Simulation summary

According to HSE06 ΔSCF on r²SCAN+rVV10 geometries, a Si atom (in C5H14OSbSiTe; bonded to 3 C and Te) of the adsorbed product of the step O-Sb(OEt)2* + Te(SiMe3)2 → O-Sb(OEt)(Te(SiMe3))* + SiMe3(OEt) (earlier: Sb(OEt)3 binds at O-H and loses OEt as EtOH) on α-cristobalite SiO2(101) surface with 4.9 single silanol groups per nm² (surface coverage 0.61 nm⁻²) (remark: not checked against measurements; the product may have lower forms; less sure, as electrons probably drifted into a level that the hole pulls down) has a core-level Si 2p3/2 binding-energy shift (relative to Si bonded to 3 C and Te in gaseous Te(SiMe3)2) of 0.08 eV.
At the HSE06 ΔSCF on r²SCAN+rVV10 geometries level, a Cl atom (bonded to Si; accepting an H bond from O) of intact adsorbed SiMe2Cl2 on hydroxylated monoclinic HfO2(-111), with 2.3 terminal OH and 2.3 bridging OH per nm² (coverage 0.76 per nm²) (remark: not checked against measurements; partly dissociated, with a bond stretched by over 18%; at best metastable, as a reacted form is lower) shows a core-level Cl 2p3/2 binding-energy shift (relative to Cl bonded to Si in gaseous SiMe2Cl2) of -1.69 eV.
According to DFT-r2SCAN, a Re–Cl defect pair (Re_{Mo}–Cl_{S}) in 2H-MoS2 (2H phase, at the experimental lattice parameters, q = 0) has a Bader charge of S (mean over 2 atoms 4.5 Å from the defect's centre) of -0.61 e.
At the HSE06 on r²SCAN geometries level, an O atom (neighbours Ga at 1.85 Å (which has 4 O), Ga at 1.85 Å (4 O), Ga at 1.94 Å (4 O); 2.19 Å from the defect) at an O vacancy holding one H (charge +1; as H on metal; the missing O was bonded to 3 Ga; nearest metals Ga at 1.8 Å, Ga at 2.2 Å, Ga at 2.3 Å, Ga at 3.1 Å and Ga at 3.6 Å) in non-crystalline Ga2O3 (remark: such values missed their lab check; a learned potential made the glass) shows a quadrupole coupling C_Q of ¹⁷O of 6.46 MHz and a field-gradient asymmetry η of 0.13.
According to ωB97X-D3(BJ), gaseous Ta(HCOO)(CH3)2Cl2 has a dipole moment of 0.41 D.
According to LAK + defect scattering theory, a vacancy–O defect pair (V_{Ru}–O_{i}) in AlRu in Pm-3m, cubic (in a hole beside the vacant site) (remark: not checked against measurements) has a residual resistivity in the dilute limit of 10.8 μΩ cm per at.%.
According to HSE06//r²SCAN+rVV10, the removal of one surface atom as CH4(g) on diamond(111), with one H on each top C atom, after adsorbing 2.3 H per nm² (0.88 nm² cell) (remark: not checked against measurements; a rebuilt layer, which a real surface needn't reach; an upper bound) has a removal energy (at the easiest site found, with any ligands taken from the surface) of 3.54 eV.
According to DFT-r2SCAN, Zn_i at the core of the undissociated 60° dislocation in Si in Fd-3m, cubic (Burgers vector 1/2⟨110⟩, line along ⟨110⟩, glide plane (111), core structure: glide set, with a 5/7 ring and its core atoms paired along the line, one defect per 15.4 Å of line) has a distance from Zn to its nearest atom (in the bulk, charge +1) of 2.46 Å, a Löwdin charge of Zn (in the bulk, charge +1) of 1.24 e and a Hirshfeld moment of Zn (in the bulk, charge +1) of 0.15 μB.
According to DFT-r2SCAN, a H–Si defect pair (H_{i}–Si_{N}) in β-Si3N4 in P63/m, hexagonal (3-fold Si-coordinated N site, mean distance 1.73 Å, total magnetic moment 0 μB for q = +2 and 1 μB for q = +1, metastable configuration for q = +1) (remark: one charge is never the lowest (negative U); the pair isn't bound at some charges) has a mass-weighted displacement ΔQ between the charge states (+2/+1) of 2.17 amu^½ Å and a largest displacement of an atom between the charge states (+2/+1) of 0.32 Å.
According to DFT-HSE06, a vacancy–In defect pair (V_{O}–In_{Zn}) in wurtzite ZnO in P63mc, hexagonal (total magnetization (μB): 0 for q = +3, 1 for q = +2, metastable minimum for q = +3) (remark: one charge is never the lowest (negative U); the pair isn't bound at some charges) has a mass-weighted displacement ΔQ between the charge states (+3/+2) of 8.04 amu^½ Å and a largest displacement of an atom between the charge states (+3/+2) of 0.67 Å.
According to PBEsol on rescaled r²SCAN geometries, (100) cleavage of Al2MgO4 in Fd-3m, cubic (spinel-type structure, cleavage between layers 0.90 Å apart, outermost species O on one fracture surface and Mg on the opposite one) (remark: not checked against measurements) has a peak traction (in rigid separation, estimated at r2SCAN's peak opening) of 31.1 GPa.
According to r²SCAN+rVV10//rev-vdW-DF2, AlCpI2 adsorbed on Al/Cu-terminated θ-CuAl2(101) (remark: the same calculation in rev-vdW-DF2 missed its lab check on binding energies) has a harmonic free energy of adsorption at 10 Pa (200 °C) of -0.76 eV, a harmonic free energy of adsorption at 10 Pa (300 °C) of -0.49 eV and a harmonic free energy of adsorption at 10 Pa (400 °C) of -0.23 eV.